First-principles data

With HSE06 on r2SCAN geometries, we obtain for an O atom (bonded to 3 In and 1 Zn; 2.99 Å from the defect) at an O vacancy (charge 0; the missing O was bonded to 3 In; nearest metals In at 1.7 Å, In at 1.8 Å, In at 2.8 Å, In at 3.3 Å and In at 3.7 Å) in amorphous In-Zn mixed oxide with a molar In-to-Zn ratio of 2:1 (remark: such values missed their lab check; a learned potential made the glass) an oxygen-17 quadrupolar coupling C_Q of -1.67 MHz.

Calculations on the reaction HN(CH3)2* → N(CH3)2* + H* on Cu(111) with RPBE//rev-vdW-DF2 (remark: not checked against measurements) yield a surface reaction energy ΔE, each adsorbate in its own cell of 0.95 eV.

With ωB97M-V/SMD//B3LYP-D4, we obtain for the first intermediate in the aqueous cleavage of the B-O bond of B(OH)2-OSi(OH)3 (a cluster model of borosilicate glass) by water (helped by H2SO4) (3 further explicit waters, etchant at 1 mol/L, its parts already together, associative path; at this point: adduct) a B-O Wiberg bond order (bond to the leaving group) of 0.76, a partial charge on the central B from IAO population analysis of 0.91 e and a net atomic charge of the leaving O from IAO population analysis of -0.88 e.

Calculations on single Mn adatom on a free-standing pristine 1H-NbS₂ monolayer with rev-vdW-DF2 (remark: not checked against measurements; assumes that the spin changes freely) yield a permeation barrier across the sheet, referenced to the landing site of 2.85 eV.

Calculations on gaseous WF3Cl3 (name: trichlorotrifluorotungsten) with binary-encounter-Bethe (BEB) theory on Hartree-Fock orbitals with an ωB97M-V threshold (remark: not checked against measurements; Hartree-Fock's electronic state may differ from DFT's) yield a total electron-impact ionization cross section at 12 eV of 0.0173 Å², a total electron-impact ionization cross section at 15 eV of 0.661 Å², a total electron-impact ionization cross section at 20 eV of 3.15 Å², a total electron-impact ionization cross section at 30 eV of 7.82 Å², a total electron-impact ionization cross section at 50 eV of 12.4 Å² and a total electron-impact ionization cross section at 70 eV of 13.8 Å².

Calculations on CH3C adsorbed on Si-terminated hexagonal MoSi2(10-11) with r2SCAN+rVV10//rev-vdW-DF2 (remark: the same calculation in rev-vdW-DF2 missed its lab check) yield a formation energy referenced to gas-phase CH₄ and H₂ of 1.74 eV.

With r2SCAN on r2SCAN+rVV10 geometries, we obtain for the reaction Si-O + H2O → Si-OH + H-O of one molecule with one Si-O bond in organosilicate glass (SiCOH) with CH3/Si = 1 (Si₂₂C₂₂O₃₃H₆₆ model) (lowest value found among bonds of this type) (remark: the same calculation in r2SCAN+rVV10 missed its lab check on reaction energies; the glass is a bond-switching model) a reaction energy relative to the gas-phase molecule and the pristine glass (negative = exothermic) of -0.46 eV.

Calculations on BN (F4̄3m) ([100] tensile deformation with full transverse and shear relaxation) with PBEsol (remark: the same calculation in r2SCAN missed its lab check; in r2SCAN an instability sets in before the peak) yield an ideal strength in tension (first peak of the true stress vs. strain curve) of 188.1 GPa.

With r2SCAN-D4//ωB97X-D3(BJ), we obtain for the gas-phase ion-pair formation e⁻ + Si(OH)(OtBu) → Si(OH)⁺ + OtBu⁻ + e⁻ (remark: not checked against measurements) a thermodynamic threshold energy at 0 K of 9.72 eV.

With HSE06, we obtain for near-interfacial V_O in model 2 of an amorphous SiO₂/InGaZnO₄ bilayer, both layers amorphous (6.4 Å into the amorphous InGaZnO4 from interface 2, total charge +2, reaction: H in the O vacancy + H on a nearby anion → the vacancy + H2) (remark: one path at one site in one model; not checked against measurements) an E_a (forward) of 1.35 eV, an activation energy for the reverse reaction, E_a,r of 0.43 eV and a reaction energy of 0.91 eV.

With ωB97M-V//ωB97X-D3(BJ), we obtain for the gas-phase dissociative electron attachment e⁻ + AlH(iBu) → AlH + iBu⁻ (remark: not checked against measurements) a thermodynamic threshold energy at 0 K of 1.60 eV.

With HSE06 on r2SCAN geometries, we obtain for an O atom (neighbours Ga at 1.81 Å (which has 4 O), Zn at 1.97 Å (5 O), In at 2.10 Å (4 O); 3.81 Å from the defect) at interstitial H (charge -1; as H on metal; nearest metals Ga at 1.8 Å, In at 2.0 Å, Zn at 2.3 Å, Ga at 2.9 Å and In at 3.2 Å) in InGaZnO₄ (amorphous) (remark: such values missed their lab check; a learned potential made the glass; usually not the lowest form at this charge; includes a lasting rearrangement of the glass) an oxygen-17 quadrupolar coupling C_Q of 5.32 MHz and an EFG asymmetry parameter η of 0.49.

With ωB97X-D3(BJ), we obtain for the insertion reaction WOF₄ + SiCl₂ → WO(SiCl₂F)F₃ in the gas phase a W–F interatomic distance for the bond that reacts in the first reactant of 1.85 Å, a Mayer's bond order for the reacting tungsten-fluorine bond in the first-listed reactant of 1.02 and a W Hirshfeld charge (first reactant) of 1.01 e.

Calculations on La-doped wurtzite Ga₀.₇₅Sc₀.₂₅N with La on 8.33% of cation sites (no applied stress, one SQS realization with cell contents Ga₃₂Sc₁₂La₄N₄₈, uniformly poled (one domain)) with HSE06 (remark: the same calculation in r2SCAN+rVV10 missed its lab check) yield a piezo coefficient d33 of 12.5 pm/V, a piezo coefficient d31 of -4.9 pm/V, a piezo coefficient d15 of -4.9 pm/V and a d33,f (clamped film, along c) of 7.74 pm/V.

Calculations on an In atom (neighbours O at 2.12, 2.13, 2.17, 2.17 and 2.32 Å; nearest metal Zn at 2.97 Å; 2.09 Å from the defect) with the most spin in its sphere at an O vacancy (charge +1; the missing O was bonded to 3 In and 1 Zn; nearest metals In at 2.1 Å, Zn at 2.2 Å, In at 2.3 Å, In at 2.5 Å and Ga at 3.3 Å) in amorphous In-Ga-Zn oxide (In:Ga:Zn = 2:1:1) with r2SCAN (remark: a learned potential made the glass; it may ionize in a larger cell; this form is never the stable one in HSE06) yield a local s spin magnetization inside the PAW sphere of 0.050 electrons, a n_p↑ − n_p↓ within the atomic PAW sphere of 0.033 electrons and a d-projected spin population within the atomic PAW sphere of 0.007 electrons.

Calculations on a C atom (in CF2; bonded to 2 F, and to O and Si of the surface) of reacted CF2 (inserted into a surface Si-O bond) on am-SiO₂ with a surface OH concentration of 4.1 per nm² (adsorbate coverage of 0.69 per nm²) with HSE06 ΔSCF on r2SCAN+rVV10 geometries (remark: its lab check passed, but had no case like this; one small patch, and a learned potential made the glass; the surface is metastable, as it has a lower form; other products may be lower) yield a C 1s core-level binding energy (CLBE, from the surface's pre-adsorption vacuum level, aligned to one measured peak) of 296.35 eV.

Calculations on the transition state for gas-phase ligand exchange between WCl₆ and Zn(C₂H₅)₂ to give W(C₂H₅)Cl₅ and Zn(C₂H₅)Cl (on the singlet potential energy surface) with ωB97X-V yield a r(Zn–Cl) for the bond being formed of 2.52 Å and a Mayer bond order of the incipient Zn···Cl bond of 0.28.

With PBEsol ΔSCF on r2SCAN+rVV10 geometries, we obtain for a surface Cl atom (bonded to Al of the adsorbate; 2.5 Å above the adsorbate-free surface's top heavy atom) beside reacted AlMe2(OiPr) (split into C4H10AlClO (with Cl from the slab, with no bond to the surface) and CH3 (on Si)) on chlorine-passivated Si(100)-2×1 surface with a single Cl on every dimer atom (adsorbate coverage of 0.85 per nm²) (remark: its lab check passed, but had no case like this; other products may be lower) a Cl 2p3/2 core-level binding energy (CLBE, from the surface's pre-adsorption vacuum level, aligned to one measured peak) of 204.33 eV.

Calculations on Pca2₁ ZrO₂ with Ga on 3.12% and Nb on 3.12% of the cation sites (0 GPa, Zr₃₀GaNbO₆₄ quasirandom supercell, single configuration, single domain, 1-axis on the long axis, 3-axis on the polarization vector as defined from cubic fluorite) with r2SCAN (remark: not checked against measurements) yield a second-order elastic constant C11 of 319 GPa, a second-order elastic constant C22 of 376 GPa, a second-order elastic constant C33 of 379 GPa, a second-order elastic constant C23 of 123 GPa, a second-order elastic constant C13 of 91 GPa and a second-order elastic constant C12 of 118 GPa.

Calculations on MoF6 adsorbed on a full inhibitor layer of 3-hexyne (bound by hexyne → C6H9* + ½ H2; 2.8 per nm²), less one molecule per cell, on bare TiN(100) (1.78 nm² cell, gas at 10 Pa) with transition-state theory on optB88-vdW//r2SCAN+rVV10 (remark: not checked against measurements; its electronic state is in doubt; with estimated vibrations) yield a log10 of the fractional coverage of physisorbed or chemisorbed intact molecules in equilibrium with the gas at 400 °C, not counting reactions of 0.0.

With LDA, we obtain for Mg and Si co-doped wurtzite AlN (16.7% and 16.7% of cation sites, respectively) (no applied stress, one SQS realization with cell contents Al₃₂Mg₈Si₈N₄₈, uniformly poled (one domain)) (remark: not checked against measurements) a second-order elastic constant C11 of 365 GPa, a second-order elastic constant C12 of 136 GPa, a second-order elastic constant C13 of 110 GPa, a second-order elastic constant C33 of 336 GPa and a second-order elastic constant C44 of 107 GPa.

With r2SCAN, we obtain for an O atom (neighbours Ga at 1.81 Å (which has 3 O), Ga at 1.90 Å (4 O), Zn at 2.09 Å (4 O); 2.7 Å from the defect) at an O vacancy (charge +2; the missing O was bonded to 2 Ga and 1 Zn; nearest metals Ga at 2.3 Å, Zn at 2.7 Å, Ga at 3.2 Å, Ga at 3.4 Å and Zn at 3.5 Å) in a-InGaZnO (In:Ga:Zn = 1:3:2) (remark: not checked against measurements; a learned potential made the glass; without the cell's charged background, about 0.2 eV higher per unit of positive charge; with the core hole its sign may differ) an initial-state O 1s core-level binding energy shift relative to the O average in the defect-free film of 0.51 eV and an initial-state contribution to the O 1s binding energy shift, referenced to the same atom with no defect present of 0.49 eV.

With RPBE//rev-vdW-DF2, we obtain for AlH(CH₃)(a) → AlH(a) + CH₃(a), CoAl(110), Al/Co termination (remark: this method puts whole depositions too far uphill) a surface reaction energy ΔE, each adsorbate in its own cell of 0.94 eV.

Calculations on the aqueous conversion of [CeF2(H2O)6]⁺ (dodecahedral, doublet) to [CeF2(H2O)4]⁺ (octahedral, doublet) (balanced by liquid water) with LC-ωPBE-D3(BJ)/SMD//B3LYP-D4 with no outer waters (remark: not checked against measurements) yield a ΔG° at 25 °C of -12.5 kJ/mol.